crystal	system	functional	remark	¹⁷O QCC (C_Q) [MHz]
non-crystalline InGaZnO4	O atom (bonded to 1 Ga and 2 Zn at 1.82 to 1.98 Å), defect-free, quenched sample 1	HSE06 on r2SCAN geometries	such values missed their lab check; a learned potential made the glass	4.94